Calculated properties

[HSE] Pd7SnP2 [Fmmm]: density of states within about 0.2 eV of the Fermi energy = 0.371 states/eV per atom
[HSE] Au2AgZn [P4/mmm]: density of states within about 0.2 eV of the Fermi energy = 0.229 states/eV per atom, average Fermi velocity = 13.30 10⁵ m/s
[r²SCAN] Sc2HfB6 [P6/mmm], (10-10) surface, 9.4 Å film: density of states within about 0.2 eV of the Fermi energy = 0.277 states/eV per atom
[LDA] W3CrB4 [Imm2]: density of states within about 0.2 eV of the Fermi energy = 0.438 states/eV per atom